Ge3SiO8 (space group P2/m), neutral Si-on-Ge antisite (site 1 of 2), 48-atom cell, from the pure elements
functional: GGA-PBE
remark: doubtful
E_form: -2.64 eV

Sb2Se2Te (space group R3m), sheet, 3 layers
functional: PBE+D3(BJ)
remark: doubtful
IP: 4.30 eV

Li4NaF5 (space group I4/mmm), Cd substituting for Li (site 1 of 2), 1 in 20
functional: GGA-PBEsol
lattice parameter a: 3.028 Å
c: 21.17 Å
doped-site bond distance d_avg, averaged over the 6 nearest neighbours: 2.365 Å
ΔV_atom/V_atom: 6.150 %

tetragonal Zr2GaBiTe2 (space group P-4m2)
functional: GGA-PBEsol
remark: doubtful
density of states N(E) averaged over approximately EF ± 0.4 eV: 0.278 states/eV per atom